Simulation summary

formula	symmetry	system	functional	remark	result
niobium boride NbB₂	#191	vacancy-mediated magnesium diffusion, on the Nb sublattice, in a pair with one Nb vacancy	optB86b-vdW on r2SCAN geometries	not checked against measurements	E_b(solute–vacancy), with E_b > 0 for attraction 0.03 eV
amorphous GaZnO_x (Ga/Zn = 2/1)	-	O atom (of a hydroxyl; neighbours Ga at 1.89 Å (which has 4 O), Ga at 2.14 Å (5 O); H at 0.979 Å; 0.98 Å from the defect) at interstitial H (charge +1; as a hydroxyl; nearest metals Ga at 2.3 Å, Ga at 2.6 Å, Ga at 2.7 Å, Ga at 3.1 Å and Ga at 3.3 Å)	LAK ΔSCF on r2SCAN geometries	a learned potential made the glass; includes a lasting rearrangement of the glass; without the cell's charged background, about 0.2 eV higher per unit of positive charge	core-electron binding energy shift ΔCEBE of O 1s from the O mean in the defect-free film 1.35 eV
free-standing rock-salt (Fm-3m) AlN(110) slab with 10 cation layers	-	(2×2) surface cell of 46 Å², 2 HF adsorbed per side	r2SCAN+rVV10	not checked against measurements; sensitive to the arrangement of H; the k-mesh can miss a band edge	E_ea relative to the bulk conduction-band edge (mean of both sides) -0.30 eV
reaction Al(N(CH3)2)3I* → Al(N(CH3)2)2I* + N(CH3)2* on Al/Cu-terminated θ-CuAl2(101)	-	-	RPBE//rev-vdW-DF2	-	E_a from the adsorbed reactant 0.14 eV
the third transition state in the aqueous cleavage of the Si-O bond of SiF3-OTi(OH)3 (a cluster model of a silicate of Ti) by OH⁻	-	3 further explicit waters, etchant at 1 mol/L, associative path; at this point: H transfer	B3LYP-D4/C-PCM	-	Si–O distance to the leaving group 1.772 Å; imaginary frequency magnitude 594 cm^-1
4H-SiC	#186	Sc_Si–F_C complex, 4H polytype, charge -1, spin 1/2, on the hexagonal site of Si and the quasi-cubic site of C, about Cs symmetry, nucleus: C with 4 Si at 1.84 to 1.90 Å, 3.55 Å from the atom with the most spin, mean of 2 alike	DD-PBE0 on HSE06 geometries	-	isotropic ¹³C hyperfine coupling constant 10.3 MHz; b(¹³C) (where A∥ = a + 2b) 2.37 MHz; site spin magnetisation (Voronoi-cell integration) 0.024 electrons
bare monoclinic HfO2(-111)	-	ligand transfer O* + GeF4 → O-GeF3* + F*, which hands F to a top Hf atom (originally bonded to 6 O), 1.31 nm² cell	ωB97M-V//r2SCAN+rVV10	not checked against measurements; the ligand ends on another atom	minimum ΔE_rxn over the sites sampled (separated reactants → product) -3.23 eV
hydroxylated monoclinic ZrO2(-111), with 4.5 bridging OH per nm²	-	Hf atom (bonded to 3 N and 2 C, and to 2 O of the surface) of intact adsorbed HfCp(NMe2)3, coverage 0.75 per nm²	r2SCAN on r2SCAN+rVV10 geometries	partly dissociated, with a bond stretched by over 18%; at best metastable, as a reacted form is lower; a bond of the surface opens	atoms-in-molecules (AIM) charge on Hf in the ground state 2.46 e; Bader charge on Hf in the core-hole state, including the charge of the hole 2.42 e; gain in QTAIM electron population of the adsorbate due to the core hole (exaggerates the charge transfer) 0.27
reaction Ru(cymene)(tmm)* + O* → Ru(tmm)* + cyclo[C(CH(CH3)2)CH(O)CHC(CH3)CHCH]* on Ru(0001) precovered with 7.5 O per nm²	-	1.59 nm² cell, cymene: p-cymene, tmm: trimethylenemethane	optB88-vdW//rev-vdW-DF2	the same calculation in rev-vdW-DF2 missed its lab check on clean surfaces' barriers; only an estimate, as no saddle converged	E_act vs. separately adsorbed reactants 2.52 eV
insertion reaction GaF₃ + GeH₂ → Ga(GeH₂F)F₂ in the gas phase	-	-	ωB97X-D3(BJ)	-	Hirshfeld charge of the gallium atom in the product 0.59 e; Hirshfeld charge of the germanium atom in the product 0.34 e
stibnite (Sb₂S₃)	-	Nᵢ, dopant-favourable growth limit, μ_N − μ_N(elemental) = -1.03 eV	r2SCAN+rVV10 with HSE06 band edges	a lower state may be missing; an unsure finite-size correction; not checked against measurements	energy of formation for net charge +5 with the electron chemical potential at the VBM 0.64 eV
Fe-doped wurtzite GaN with Fe on 4.17% of cation sites	-	zero pressure, one Ga₄₆Fe₂N₄₈ SQS, single-domain state	PBEsol	not checked against measurements	piezoelectric tensor component e33 0.74 C/m²; piezoelectric tensor component e31 -0.42 C/m²; piezoelectric tensor component e15 -0.28 C/m²; effective piezoelectric stress coefficient e31,f of a clamped film -0.61 C/m²
OH-terminated α-Al₂O₃(0001) with 15.3 bridging OH nm⁻²	-	band of the C-H stretch of CH2 bonded to two C (the higher in wavenumber of 2 such; one mode per cell) at the reacting site after the step Ru(chd)(CO)3 → Ru(chd)(CO)2* + CO (chd = 1,3-cyclohexadiene), supercell cross-section 1.4 nm²	rev-vdW-DF2	such values missed their lab check in r2SCAN+rVV10; the product may have lower forms	band position (harmonic approximation) 2960 cm^-1
bare (0001) β-Si₃N₄	-	N atom (in C10H29N5Ta; bonded to 2 C and Ta, and to Si of the surface; N-C 1.50 to 1.51 Å, N-Ta 2.25 Å, N-surface Si 1.84 Å) of reacted Ta(NMe2)5 (split into C8H23N4Ta (on N and Si), H (on N) and C2H6N (on Si)), coverage = 0.67/nm2	r2SCAN ΔSCF on r2SCAN+rVV10 geometries	not checked against measurements; the surface is metastable, as it has a lower form; other products may be lower	N 1s BE shift, ref. N bonded to 2 C and Ta in gaseous Ta(NMe2)5, averaged over 5 such atoms 2.24 eV; initial-state N 1s chemical shift relative to N bonded to 2 C and Ta in gaseous PDMAT, averaged over 5 such sites 3.25 eV; ΔE_FS, final-state part of the N 1s CLS referenced to N bound to 2 C and Ta in gaseous Ta(N(CH3)2)5, mean of 5 such atoms -1.01 eV
orthorhombic Hf₀.₅Zr₀.₅O₂ capacitor with W(001) electrodes	-	O atom (bonded to 2 Hf at 2.11 to 2.26 Å and 2 Zr at 2.20 to 2.32 Å; 2.7 Å from the defect's centre; 3.8 Å into the orthorhombic Hf0.5Zr0.5O2 from the electrode's outer plane that the polarization points towards) at an O vacancy (4.1 Å into the orthorhombic Hf0.5Zr0.5O2 from the electrode's outer plane that the polarization points towards) in a stack	LAK ΔSCF on r2SCAN geometries	atoms' shifts narrowly missed their lab check; one small model of the interface; the oxide's binding energies are probably too high	Fermi-level-referenced O 1s binding energy (calibrated with one measured line) 531.09 eV
interstitially incorporated Co in amorphous Sc₂O₃	-	q = +3, midgap Fermi level, mean over the most stable site in each supercell	PBEsol on r2SCAN geometries	not checked against measurements; a learned potential made the glass	solution energy with bulk cobalt as the reference state 1.98 eV; solution energy relative to an isolated Co atom -3.84 eV
Si vacancy near the interface of a SiO₂ layer on 4H-SiC(112̄0)	-	in 4H-SiC, 5.3 Å from interface 1, site coordinated by 4 C	HSE06	one site in one model; the defect moves or rebonds away from this site	total spin magnetic moment (q = 0) 2 μ_B; shortest C···C separation across the vacancy, charge state 0 1.56 Å; maximum on-site spin moment from Hirshfeld partitioning, on C, charge state 0 0.48 μ_B
amorphous InGaZnO₄ with 6.9 OH groups/nm²	-	N atom (in C4H12N2Sn; bonded to 2 C and Sn; one of 2 alike) of the adsorbed product of the step O-H* + O-Sn(NMe2)3* → (O)2Sn(NMe2)2* + HNMe2 (earlier: Sn(NMe2)4 binds at O-H and loses NMe2 as HNMe2), coverage = 0.86/nm2	r2SCAN ΔSCF on r2SCAN+rVV10 geometries	not checked against measurements; one small patch, and a learned potential made the glass; the surface is metastable, as it has a lower form; the product may have lower forms	N 1s core-level shift relative to N bonded to 2 C and Sn in gas-phase Sn(NMe2)4 -1.00 eV; initial-state contribution to the N 1s core-level shift relative to N bonded to 2 C and Sn in gas-phase Sn(NMe2)4 -0.26 eV; ΔE_FS(N 1s) relative to N bonded to 2 C and Sn in gaseous Sn(NMe2)4 -0.74 eV
α-cristobalite SiO₂(101) surface with 4.9 single silanol groups per nm²	-	band of the bend of OH bonded to Si (the higher in wavenumber of 2 such; one mode per cell) at the reacting site after the step O-H* + Hf(MeCp)2Me(OMe) → O-Hf(MeCp)Me(OMe)* + MeCpH, supercell cross-section 1.6 nm²	PBEsol	not checked against measurements; the product may have lower forms	infrared intensity per cell for polarization perpendicular to the surface 7.6 km/mol
reaction H2* → 2 H* on Al-terminated Al3Ta(110) precovered with 3.6 N(CH3)2 per nm²	-	cell cross-section 1.4 nm^2	harmonic transition-state theory on optB88-vdW//rev-vdW-DF2	the same calculation in rev-vdW-DF2 missed its lab check on clean surfaces' barriers; the saddle is mainly another motion than the bond's breaking	decadic logarithm of the forward rate coefficient in s⁻¹ at 200 °C 0.7; decadic logarithm of the forward rate coefficient in s⁻¹ at 300 °C 2.5; decadic logarithm of the forward rate coefficient in s⁻¹ at 400 °C 3.7; log10 of the backward rate constant in site⁻¹ s⁻¹ at 300 °C and unit coverages 0.7; log10 of the reactive sticking probability at 300 °C, assuming no blocking by the layer -9.1
HF₂⁻-mediated Sn–O bond cleavage in the Sn(OH)₃-OSi(OH)₃ cluster model of tin silicate in aqueous solution	-	pathway with the entering group first bound to the metal, at 1 M etchant with 3 more explicit waters	B3LYP-D4/C-PCM	this method missed its lab check; the metal has fewer neighbors than in many solids, so may react far more easily than its film; the metal may hold too few waters; ωB97M-V's barriers on metals are below measured ones; forms with a further bridge, which can be much lower, were left out	ΔG(lower → upper point) at T = 25 °C using the barrier-determining pair from ωB97M-V 41.4 kJ mol⁻¹
V_N defect in the interface region of HfO₂ on GaN(0001)	-	0.9 Å into the GaN from interface 2 (N-face (0001̄) GaN against HfO₂), site bonded to 3 Ga + 1 Hf	r2SCAN	one site in one model; the defect moves or rebonds away from this site; includes a wider rearrangement of the stack; the same calculation in HSE06 missed its lab check	effective correlation energy U_eff at charge state +2 -0.04 eV; effective correlation energy U_eff at charge state +1 -0.22 eV
diffusion of Cu_i along the (112̄2) twin interface in TaN (WC type)	-	-	r2SCAN	not checked against measurements	activation energy for migration along [11̄00] 2.82 eV; activation energy for migration along [112̄3̄] 0.51 eV
zincite (ZnO)	-	N_O, orientation-averaged, defect charge +1, spin moment 2 μ_B, neglecting scattering by free electrons and holes	HSE06 (partly with r2SCAN force constants) + T-matrix and Boltzmann transport	the same calculation in r2SCAN missed its lab check on dopants that give free carriers; the defect's scattering is probably a little low; leaves out scattering by the defect's spin or reorientation; from a small supercell, whose images affect the defect strongly	lattice thermal conductivity at 300 K for a defect concentration of 1 × 10¹⁷ cm⁻³ 54.0 W/m·K; phonon thermal conductivity at 300 K and a defect density of 1 × 10¹⁸ cm⁻³ 52.9 W/m·K; phononic thermal conductivity at 300 K with 1 × 10¹⁹ defects per cubic centimetre 45.3 W/m·K; lattice thermal conductivity κ_L (300 K, 1e20 defects/cm³) 24.8 W/m·K; κ_L at 300 K with 1 × 10²¹ defects/cm³ 8.09 W/m·K